Computed values

Compound  Case  Functional  Remark  Result
gas-phase reaction Sr(acac)2 → Sr(acac) + acac  acac: acetylacetonato  CCSD(T)//PBE0-D3(BJ)  not checked against measurements  bond dissociation enthalpy at 298 K 491.7 kJ/mol
gas-phase reaction Cu(acac)(C2H4) → Cu(acac) + C2H4  acac: acetylacetonato  ωB97M-V//PBE0-D3(BJ)  this method missed its lab check  bond dissociation enthalpy at 298 K 146.2 kJ/mol; Gibbs energy of reaction at 298 K and 1 bar 98 kJ/mol; Gibbs energy of reaction at 500 K and 1 bar 65 kJ/mol; Gibbs energy of reaction at 700 K and 1 bar 32 kJ/mol
the gas-phase reaction TiH(OMe)3 → TiH(OMe)2 + OMe  -  ωB97M(2)//PBE0-D3(BJ)  not checked against measurements  bond dissociation enthalpy at 298 K 426.0 kJ/mol
gas-phase reaction PbCl2 → PbCl + Cl  -  PBE0-D3(BJ)  spin-orbit coupling is treated only roughly  bond dissociation enthalpy at 298 K 327.4 kJ/mol; reaction entropy at 298 K and 1 bar 112 J/(mol K)
the gas-phase reaction Sn(NCO)4 → Sn(NCO)3 + NCO  -  ωB97M(2)//PBE0-D3(BJ)  not checked against measurements  bond dissociation enthalpy at 298 K 358.3 kJ/mol
the gas-phase reaction BMe2(iBu) → BMe2 + iBu  -  r2SCAN-D4//PBE0-D3(BJ)  not checked against measurements  bond dissociation enthalpy at 298 K 385.3 kJ/mol
gas-phase reaction YCp2Me → YCp2 + Me  -  ωB97M-V//PBE0-D3(BJ)  not checked against measurements  bond dissociation enthalpy at 298 K 297.3 kJ/mol; Gibbs energy of reaction at 298 K and 1 bar 255 kJ/mol; Gibbs energy of reaction at 500 K and 1 bar 224 kJ/mol; Gibbs energy of reaction at 700 K and 1 bar 194 kJ/mol
gas-phase reaction SiCl2(NMe3) → SiCl2 + NMe3  -  ωB97M-V//PBE0-D3(BJ)  not checked against measurements  bond dissociation enthalpy at 298 K 113.5 kJ/mol; Gibbs energy of reaction at 298 K and 1 bar 63 kJ/mol; Gibbs energy of reaction at 500 K and 1 bar 29 kJ/mol; Gibbs energy of reaction at 700 K and 1 bar -4 kJ/mol
gas-phase reaction Mo(SiMe3)F5 → MoF5 + SiMe3  -  ωB97M-V//PBE0-D3(BJ)  not checked against measurements  bond dissociation enthalpy at 298 K 150.3 kJ/mol; Gibbs energy of reaction at 298 K and 1 bar 94 kJ/mol; Gibbs energy of reaction at 500 K and 1 bar 54 kJ/mol; Gibbs energy of reaction at 700 K and 1 bar 16 kJ/mol
gas-phase reaction SnH3(OH) → SnH3 + OH  -  ωB97M-V//PBE0-D3(BJ)  not checked against measurements  bond dissociation enthalpy at 298 K 375.9 kJ/mol; Gibbs energy of reaction at 298 K and 1 bar 335 kJ/mol; Gibbs energy of reaction at 500 K and 1 bar 307 kJ/mol; Gibbs energy of reaction at 700 K and 1 bar 280 kJ/mol
gas-phase reaction SbI2 → SbI + I  -  ωB97M(2)//PBE0-D3(BJ)  -  bond dissociation enthalpy at 298 K 198.6 kJ/mol
gas-phase reaction BI → B + I  -  ωB97M(2)//PBE0-D3(BJ)  not checked against measurements  bond dissociation enthalpy at 298 K 329.2 kJ/mol